Co2Pt2PdNi in P4mm, +1.5% biaxial strain in the (001) plane
functional: PBEsol+SOC
total magnetic moment per atom: 0.91 μ_B/atom

orthorhombic MnB4 in Immm, up-up-down magnetic order
functional: r²SCAN+rVV10
total magnetic moment per atom: 0.05 μ_B/atom

orthorhombic Mg2TiPN4 in Fmm2
functional: DFT-r2SCAN
total magnetic moment per atom: 0.00 μ_B/atom

tetragonal Gd2Pt4Hg2As3 in I41/amd
functional: PBE+U
total magnetic moment per atom: 1.29 μ_B/atom

monoclinic Mg2ZrMnN4 in P2/m, with the lattice vectors of Mg2ZrTiN4
functional: DFT-HSE06
total magnetic moment per atom: 0.38 μ_B/atom

orthorhombic NbFeIrNi in Pmmm, -1.5% (001) biaxial strain
functional: TPSS
total magnetic moment per atom: 0.40 μ_B/atom

TiVPb2S8 in P-3m1, on the lattice of TiVSn2S8
functional: rVV10
total magnetic moment per atom: 0.08 μ_B/atom

Co4Ag3 in R-3m, -1.5% uniaxial strain along [11-20]
functional: DFT-PBEsol
total magnetic moment per atom: 0.95 μ_B/atom

Co4RhNiAl6 in Imm2, +1% uniaxial strain along [001]
functional: DFT-HSE06
total magnetic moment per atom: 0.29 μ_B/atom

Mn3CoGa4 in P4/mmm
functional: AM05
total magnetic moment per atom: 0.91 μ_B/atom

Ag2Cu2CrTe4 in C2/m, on the lattice of Na2Cu2CrTe4
functional: DFT-HSE06
total magnetic moment per atom: 0.30 μ_B/atom

orthorhombic PtCo4Ni3 in Pmm2, +2% biaxial strain parallel to (010), zero out-of-plane strain
functional: DFT-PBEsol
total magnetic moment per atom: 1.15 μ_B/atom

orthorhombic MnPt7 in Cmmm
functional: DFT-PBEsol
total magnetic moment per atom: 0.54 μ_B/atom

tetragonal VAu4 in I4/m, spin-parallel state
functional: vdW-DF2
total magnetic moment per atom: 0.33 μ_B/atom
expt.: VAu4 (I4/m): saturation moment per atom = 0.2 μB (approximate, one of several experimental values)

CaAu3Ni2 in P6/mmm, on the lattice of BaAu3Ni2
functional: DFT-PBEsol
total magnetic moment per atom: 0.06 μ_B/atom

rhombohedral CoNi3Fe4 in R3m
functional: DFT-r2SCAN
total magnetic moment per atom: 1.89 μ_B/atom

trigonal RuTi2O6 in P312, with the lattice vectors of TaTi2O6
functional: DFT-HSE06
total magnetic moment per atom: 0.22 μ_B/atom

orthorhombic Gd4PtHg2Ga in Pmmm, uniaxial [010] strain of -0.75%
functional: DFT-r2SCAN
total magnetic moment per atom: 3.69 μ_B/atom

rhombohedral Zr2OsCo in R-3m, -3% (110) biaxial strain
functional: DFT-HSE06
remark: not the ground state
total magnetic moment per atom: 0.00 μ_B/atom

cubic CoCu in Pm-3m
functional: DFT-PBEsol
total magnetic moment per atom: 0.72 μ_B/atom

orthorhombic Hf4Mn in Ibam
functional: rMS-RPBEl
total magnetic moment per atom: 0.20 μ_B/atom

cubic Mn3Ge in Pm-3m
functional: DFT (LDA)
total magnetic moment per atom: 1.15 μ_B/atom
expt.: Mn3Ge (D0_22, I4/mmm): saturation moment per atom = 0.23 μB (298 K, composition Mn3.4Ge)

tetragonal Ba3Gd2Se6 in I4/mmm
functional: DD-PBE0
total magnetic moment per atom: 1.27 μ_B/atom

cubic SrMnIn3 in Pm-3m
functional: N12-SX
total magnetic moment per atom: 0.00 μ_B/atom